DFT results

* hexagonal Ga3RhTi2 (P63/mmc): DFT (r2SCAN) magnetic moment per atom 0.00 μB/atom
* rhombohedral Mn2IBrCl2 (R3m): r²SCAN+U+rVV10 formation energy from the elements -1.31 eV atom⁻¹
* monoclinic AlGaIn2S6 (C2/c): DFT (r2SCAN) number of electrons in occupied 5s states per In atom 0.9, band center ε_5s − E_VBM of occupied In states -5.74 eV, number of electrons in occupied 5p states per In atom 1.5, number of electrons in occupied 4s states per Ga atom 0.9, band center ε_4s − E_VBM of occupied Ga states -7.36 eV, number of electrons in occupied 4p states per Ga atom 1.6
* orthorhombic CdSnO3 (cadmium metastannate) (Pnma): DFT (r2SCAN) shear elastic modulus 82.6 GPa, Young's modulus E 216 GPa, Poisson coefficient 0.31, calculated density 7.65 g/cc, bulk modulus of elasticity 186 GPa, universal elastic anisotropy index 0.02; vs lab value: density = 7.615 g/cm³ (perovskite type, X-ray cell volume); CdSnO3 (phase not stated): bulk modulus = 185 GPa
* PbRhH2F8 (C2/m): r²SCAN+rVV10 formation energy from the elements -1.89 eV atom⁻¹
* triclinic C18H30N12NiO8S6 (P-1): r²SCAN+rVV10 formation energy from the elements -0.30 eV atom⁻¹
* orthorhombic Ir6MnW5 (Immm): DFT (r2SCAN) number of electrons in occupied 5d states per W atom 4.9, centroid of the occupied W 5d PDOS (E_F = 0) -3.34 eV, number of electrons in occupied 3d states per Mn atom 5.6, centroid of the occupied Mn 3d PDOS (E_F = 0) -2.75 eV, number of electrons in occupied 5d states per Ir atom 7.9, centroid of the occupied Ir 5d PDOS (E_F = 0) -3.68 eV
* orthorhombic InMgSr (Pnma): DFT (r2SCAN) (remark: metallic, and in good metals electrons carry most of the heat) K/μ 1.77, P-wave velocity V_P 3.78 km s⁻¹, S-wave velocity V_S 2.14 km s⁻¹, Debye-averaged speed of sound 2.38 km s⁻¹, Θ_D 227 K, minimum lattice thermal conductivity κ_min 0.46 W/mK
* ErCuAl (P-62m): DFT (r2SCAN) (remark: metallic, and in good metals electrons carry most of the heat) K/μ 1.99, P-wave velocity V_P 4.48 km s⁻¹, S-wave velocity V_S 2.46 km s⁻¹, Debye-averaged speed of sound 2.74 km s⁻¹, Θ_D 309 K, minimum lattice thermal conductivity κ_min 0.75 W/mK
* triclinic FeTiP2O8 (P1): r²SCAN+U maximum spin moment within an atomic sphere 3.54 μB
* Sr2Cu2TeO6Br2 (P21/c): r²SCAN+SOC Cu orbital magnetic moment (spin quantization axis along [0.41 0 1]) 0.024 μB, Cu orbital magnetic moment (spin quantization axis along b) 0.030 μB
* tetragonal SnNi2Tm2 (P4/mbm): DFT (r2SCAN) spectral reflectance R(λ) at 450 nm 51 %, spectral reflectance R(λ) at 550 nm 55 %, spectral reflectance R(λ) at 633 nm 57 %, spectral reflectance R(λ) at 650 nm 57 %